{"compound": "interstitial H in the GeO₂/Ge(110) interface region", "system": "0.9 Å into the amorphous GeO2 from interface 2, bonded to 1 O at charge +1, bonded to 1 O at charge -1, Fermi level at the VBM of Ge, against H2 molecules", "method": "hybrid DFT (HSE06)", "remark": "one site in one model; the H stays a proton, with its electrons on the stack's own atoms; not checked against measurements", "formation energy for a defect charge of 0 [eV]": 0.60}
{"compound": "interstitial oxygen near the interface between amorphous HfO₂ and monolayer WS₂", "system": "0.1 Å into the monolayer WS2 from interface 1, bonded to 1 S at charge 0, bonded to 1 H + 1 Hf at charge -2, Fermi level at the VBM of monolayer WS2, against O2 molecules", "method": "HISS", "remark": "one site in one model; the defect moves or rebonds away from this site; not checked against measurements", "formation energy for a defect charge of -2 [eV]": 1.88}
{"compound": "CH3CHCH3 adsorbed on Al-terminated NiAl(100)", "method": "RPBE//rev-vdW-DF2", "remark": "the same calculation in rev-vdW-DF2 missed its lab check", "formation energy w.r.t. CH₄(g) + H₂(g) [eV]": 1.92}
{"compound": "near-interface V_C at SiO₂/4H-SiC(1-100)", "system": "0.2 Å into the 4H-SiC from interface 2, at a site bonded to 1 O + 3 Si, Fermi level at the VBM of 4H-SiC, against graphite", "method": "HISS", "remark": "one site in one model; the defect moves or rebonds away from this site; not checked against measurements", "formation energy for a defect charge of +2 [eV]": -3.46}
{"compound": "cyclo[CH2CH2CHCHCH] adsorbed on Ir(100)", "method": "optB88-vdW//rev-vdW-DF2", "remark": "the same calculation in rev-vdW-DF2 missed its lab check", "formation energy w.r.t. CH₄(g) + H₂(g) [eV]": 3.22}
{"compound": "interstitial H in the HfO₂/Si(001) interface region", "system": "7.9 Å into the Si from interface 2, the lower (001) face of Si against HfO2, bonded to 2 Si at charge +1, bonded to 1 Si at charge -1, Fermi level at the VBM of Si, against H2 molecules", "method": "hybrid DFT (HSE06)", "remark": "one site in one model; its depth differs with its charge; not checked against measurements", "formation energy for a defect charge of -1 [eV]": 2.43}
{"compound": "interstitial O near the interface of Al2O3 on Ga-terminated GaAs(001)", "system": "2.4 Å into the GaAs from interface 2, the lower cation-terminated (001) face of GaAs against Al2O3, bonded to 1 As + 1 Ga at charge 0, bonded to 4 Ga at charge -2, Fermi level at the VBM of GaAs, against O2 molecules", "method": "DFT (r2SCAN)", "remark": "one site in one model; not checked against measurements", "formation energy for a defect charge of 0 [eV]": -1.59}
{"compound": "interstitial H in the Al₂O₃/Ge(001) interface region", "system": "0.2 Å into the Ge from interface 1, the upper (001) face of Ge against Al2O3, bonded to 1 O at charge +1, bonded to 1 Ge at charge -1, Fermi level at the VBM of Ge, against H2 molecules", "method": "hybrid DFT (HSE06)", "remark": "one site in one model; its depth differs with its charge; not checked against measurements", "formation energy for a defect charge of +1 [eV]": -0.93}
{"compound": "Si substituting for Al near the a-Al₂O₃/a-SiO₂ interface", "system": "0.1 Å into the amorphous Al2O3 from interface 2, at a site bonded to 4 O, Fermi level at the VBM of amorphous Al2O3, against Si and fcc Al", "method": "DFT (r2SCAN)", "remark": "one site in one model; includes a wider rearrangement of the stack; not converged with the cell's size; not checked against measurements", "formation energy for a defect charge of -1 [eV]": 5.72}
{"compound": "CH₃CHCHC(ads) on Rh(100)", "method": "rev-vdW-DF2", "remark": "this method missed its lab check", "formation energy w.r.t. CH₄(g) + H₂(g) [eV]": 2.71}
{"compound": "SiI₂N(CH₃)₂* on Si-terminated Mo₅Si₃(110)", "method": "rev-vdW-DF2", "remark": "this method missed its lab check; some starts fell apart, so it may be short-lived", "formation energy w.r.t. CH₄(g), NH₃(g), SiH₄(g), HI(g) and H₂(g) [eV]": -1.66}
{"compound": "interstitial O near the interface of SiO2 on Si(111)", "system": "5.6 Å into the amorphous SiO2 from interface 2, bonded to 2 Si at charge 0, bonded to 2 Si at charge -2, Fermi level at the VBM of Si, against O2 molecules", "method": "hybrid DFT (HSE06)", "remark": "one site in one model; the defect moves or rebonds away from this site; not checked against measurements", "formation energy for a defect charge of 0 [eV]": 1.46, "formation energy for a defect charge of -1 [eV]": 1.73}
{"compound": "O_i near the m-HfO₂(001)/a-SiO₂ interface", "system": "2.1 Å into the monoclinic HfO2 from interface 1, bonded to 1 O at charge +2, bonded to 1 Hf + 2 Si at charge -2, Fermi level at the VBM of monoclinic HfO2, against O2 molecules", "method": "hybrid DFT (HSE06)", "remark": "one site in one model; not checked against measurements", "formation energy for a defect charge of -1 [eV]": 3.40}
{"compound": "CH3O adsorbed on Mo(110) precovered with 3.6 PF3 per nm²", "system": "1.12 nm² cell", "method": "RPBE//rev-vdW-DF2", "remark": "the same calculation in rev-vdW-DF2 missed its lab check on clean surfaces", "formation energy relative to CH₄(g), H₂O(g) and H₂(g) [eV]": 0.19, "weakening of adsorption relative to the clean surface (positive if weaker) [eV]": -0.12}
{"compound": "an As vacancy near the interface of pseudomorphic In0.5Al0.5As on In0.5Ga0.5As(001)", "system": "9.5 Å into the In0.5Ga0.5As from interface 2, at a site bonded to 2 Ga + 2 In, Fermi level at the VBM of In0.5Ga0.5As, against grey As", "method": "HISS", "remark": "one site in one model; not converged with the cell's size; not checked against measurements", "formation energy for a defect charge of -1 [eV]": 4.24}
{"compound": "COH adsorbed on Si-terminated ZrSi₂(021) (axes c < a < b)", "method": "r2SCAN+rVV10//rev-vdW-DF2", "remark": "the same calculation in rev-vdW-DF2 missed its lab check", "formation energy relative to CH₄(g), H₂O(g) and H₂(g) [eV]": 2.10}